First-principles data

Li2CdGeTe4 (I-42m) by DFT-r2SCAN => formation energy -0.6 eV per atom